Computed values

At the DFT-r2SCAN level, Ba4CaCu3O9 (Pm-3n) shows a Ba-projected mean phonon frequency of 102 1/cm, a Ca-projected mean phonon frequency of 269 1/cm, a Cu-projected mean phonon frequency of 233 1/cm and an O-projected mean phonon frequency of 327 1/cm.

At the DFT-r2SCAN level, strontianite (strontium carbonate) shows a static dielectric constant κ of 7.1. In the lab, SrCO3 (Pnma) shows a static permittivity of 8.9.

At the DFT-r2SCAN level, Ag2CuPS4 (I-4) (remark: without LO-TO splitting) shows a top zone-centre optical mode of 479 1/cm.

According to r2SCAN+rVV10, Ba2Ag2NpS5 (C2/m) has an Ag-projected mean phonon frequency of 84 1/cm, a Ba-projected mean phonon frequency of 88 1/cm, a Np-projected mean phonon frequency of 99 1/cm and a S-projected mean phonon frequency of 220 1/cm.

According to DFT-r2SCAN, BaCuIn2Ge (I4mm) has a resistivity ρ at 300 K of 21.0 μΩ cm.

According to DFT-r2SCAN, Aurivillius Bi2NbO5F (Pca21) (remark: signs depend on the cell's orientation) has a piezoelectric tensor component e15 of -6.48 C m⁻², a piezoelectric tensor component e24 of 0.49 C m⁻², a piezoelectric tensor component e31 of -5.21 C m⁻², a piezoelectric tensor component e32 of -2.60 C m⁻² and a piezoelectric tensor component e33 of -5.79 C m⁻².

At the DFT-r2SCAN level, Fe5B2P (I4/mcm) shows a root-mean-square displacement of Fe along one axis at 298 K of 0.063 Å, a root-mean-square displacement of B along one axis at 298 K of 0.067 Å and a root-mean-square displacement of P along one axis at 298 K of 0.062 Å.

At the HSE06 + SOC level, ordered Cd0.6Zn0.4Te0.2Se0.8 (Imm2) shows a thermoelectric power of the undoped crystal at 900 K of -417 μV/K.

According to DFT-r2SCAN, Pd2ZrO6 (P-31m) has a mean Pd on-site force constant of 618 N/m, a mean Zr on-site force constant of 229 N/m and a mean O on-site force constant of 227 N/m.

At the DFT-r2SCAN level, La4MnOS6 (P63mc) shows a calculated minimum vertical gap between the valence and conduction bands of 2.23 eV.

At the DFT-r2SCAN level, BaBiO2Cl (Cmcm) (at T = 600 K) shows a frequency at which the normalised accumulated lattice thermal conductivity reaches 50% of 48 1/cm and a frequency at which the normalised accumulated lattice thermal conductivity reaches 90% of 344 1/cm.

According to r2SCAN+rVV10, Ba2La2Se5 (Cmce) has a formation energy from the elements of -2.38 eV/atom.

According to DFT-r2SCAN, Zr5Ir3 (P63/mcm) has a root-mean-square displacement of Zr along one axis at 0 K of 0.038 Å and a root-mean-square displacement of Ir along one axis at 0 K of 0.032 Å.

At the r2SCAN+U level, MnV2O5 (Cmcm) (remark: without LO-TO splitting) shows a top zone-centre optical mode of 774 1/cm.

At the DFT-r2SCAN level, MgTe2O5 (Pbcn) shows a pressure derivative of the highest mode frequency of 8.2 cm-1/GPa, a Grueneisen coefficient of the highest-lying vibrational mode of 0.65, a smallest Gruneisen parameter of phonon modes at 50 cm-1 and above of -2.2 and a B of 65 GPa.

At the r2SCAN and HSE06 level, PbCu3V2O8Cl2 (Ibam) shows an electronic dielectric constant of 4.41, an ε_ionic of 10.8, a refractive index of 2.10, a linear birefringence of 0.131, a R (below Eg) of 0.126 and an αel of 29.3 Å³ per formula unit. Measurements on it find a refractive index of 2.29 (leningradite, single crystal, at 589 nm, middle principal value).

At the r2SCAN + SOC level, electrons in Ag2SnSiTe4 (Fmm2) (remark: The undoped crystal's own electrons and holes change the coefficient by 10 μV/K or more up to 10¹⁸ per cm³ at 600 K and up to 10¹⁹ at 900 K, and the second set's often at heavier doping and lower temperature too. Those values hang on the gap, and on giving electrons and holes the same relaxation time. r2SCAN usually makes a gap too narrow. HSE06 gives these bands a gap of 0.70 eV) shows a thermopower at 300 K for a doping level of 1e+18 cm⁻³ of -306 μV/K, a thermopower at 300 K for a doping level of 1e+19 cm⁻³ of -133 μV/K, a thermopower at 300 K for a doping level of 1e+20 cm⁻³ of -46 μV/K and a thermopower at 300 K for a doping level of 1e+21 cm⁻³ of -65 μV/K.

At the DFT-r2SCAN level, ZrTi2N (Cmmm) shows a resistivity ρ at 300 K of 20.0 μΩ cm.

According to r2SCAN+U, Ca2CrSbO6 (P21/m) (at T = 300 K) has an a-axis lattice thermal conductivity of a single 100 nm grain of 4.3 W m⁻¹ K⁻¹, a single-grain lattice thermal conductivity κl (b axis, 100 nm grain) of 5.6 W m⁻¹ K⁻¹ and an intragranular κ_lat along the c axis (grain size 100 nm) of 4.5 W m⁻¹ K⁻¹.

According to DFT-r2SCAN, BaCaTi2O6 (Amm2) has an electron Fröhlich parameter αe of 2.45, a polaron binding energy for electrons of 196 meV, an e⁻ polaron eff. mass of 1.7 m_0, a hole Fröhlich coupling constant of 3.21, a binding energy of the hole polaron of 259 meV and a polaron-renormalised hole mass of 4.3 m_0.

At the DFT-r2SCAN level, ZnGa2TeS3 (P1) shows a refractive index for light polarized at θ = 90° from z and φ = −137° from x of 2.496, a refractive index for light polarized at θ = 58° from z and φ = −46° from x of 2.513 and a refractive index for light polarized at θ = 32° from z and φ = 133° from x of 2.550.

At the r2SCAN + SOC level, Ag2InBSe4 (I-4) (remark: The undoped crystal's own electrons and holes change the coefficient by 10 μV/K or more up to 10¹⁸ per cm³ at 900 K, and the second set's often at heavier doping and lower temperature too. Those values hang on the gap, and on giving electrons and holes the same relaxation time. r2SCAN usually makes a gap too narrow. HSE06 gives these bands a gap of 1.51 eV) shows an intrinsic conductivity per unit relaxation time (σ/τ) at T = 600 K of 0.00086 ×10¹⁸ per Ω m s and an intrinsic conductivity per unit relaxation time (σ/τ) at T = 900 K of 0.033 ×10¹⁸ per Ω m s.

At the r2SCAN and r2SCAN+rVV10 level, MgHg2S3 (Imm2) shows a static dielectric constant κ of 14.0.

According to DFT-r2SCAN, ZrMn6Ge6 (P6/mmm) has a linear strain along a (%) per 1% increase in volume of 0.35 and a Δc/c0 in percent at a ΔV/V0 of 1% of 0.29.

At the DFT-r2SCAN level, MgZn2BeO4 (I-42m) (remark: signs depend on the cell's orientation) shows a piezoelectric tensor component e14 of -0.65 C m⁻² and a piezoelectric tensor component e36 of -0.88 C m⁻².

According to r2SCAN+rVV10 and r2SCAN, Hg3AsSe4I (P63mc) has a C11 of 67.9 GPa, a C12 of 28.1 GPa, a C13 of 17.7 GPa, a C33 of 24.6 GPa and a C44 of 11.1 GPa.

According to HSE06 + SOC, MgGa2Te4 (I-4) has an intrinsic charge-carrier density (ni, 900 K) of 5.7e+14 cm⁻³.

According to DFT-r2SCAN, ZrFeSi (Pnma) has a linear strain along a (%) per 1% increase in volume of 0.30, an axial strain εb (%) at a volume strain of 1% of 0.33 and a Δc/c0 in percent at a ΔV/V0 of 1% of 0.36.

According to r2SCAN+rVV10, Ba3Ca3As4P2 (P-62m) (at T = 300 K) has a median mean free path (MFP) of heat-conducting phonons of 27 nm, a median velocity of the phonons responsible for heat conduction of 2.2 km s⁻¹ and a median phonon lifetime (heat-carrying modes) of 11 ps.

According to r2SCAN and r2SCAN+rVV10, Cs4PbCl6 (R-3c) has an electronic dielectric constant of 2.76, an ε_ionic of 4.36, a refractive index of 1.66, a linear birefringence of 0.015, a R (below Eg) of 0.062 and an αel of 35.9 Å³ per formula unit.

At the r2SCAN + SOC level, Sr2ZnAs2 (Cmc21) (remark: The undoped crystal's own electrons and holes change the coefficient by 10 μV/K or more up to 10¹⁸ per cm³ at 900 K, and the second set's often at heavier doping and lower temperature too. Those values hang on the gap, and on giving electrons and holes the same relaxation time. r2SCAN usually makes a gap too narrow. HSE06 gives these bands a gap of 1.12 eV) shows an intrinsic electrical conductivity in the a direction divided by the relaxation time at 600 K of 0.00080 ×10¹⁸ per Ω m s, an intrinsic electrical conductivity in the a direction divided by the relaxation time at 900 K of 0.027 ×10¹⁸ per Ω m s, a conductivity-to-relaxation-time ratio (undoped, b direction, 600 K) of 0.00051 ×10¹⁸ per Ω m s, a conductivity-to-relaxation-time ratio (undoped, b direction, 900 K) of 0.013 ×10¹⁸ per Ω m s, an undoped conductivity σ along lattice vector c divided by scattering time τ at 600 K of 0.00059 ×10¹⁸ per Ω m s and an undoped conductivity σ along lattice vector c divided by scattering time τ at 900 K of 0.018 ×10¹⁸ per Ω m s.

According to r2SCAN+rVV10, C8H24As6BiN2RbS12 (R-3) has a lattice vibrational free energy at 50 K of 177 meV/atom, a lattice vibrational free energy at 100 K of 175 meV/atom, a lattice vibrational free energy at 200 K of 164 meV/atom, a lattice vibrational free energy at 298 K of 148 meV/atom, a lattice vibrational free energy at 600 K of 74 meV/atom and a lattice vibrational free energy at 1000 K of -66 meV/atom.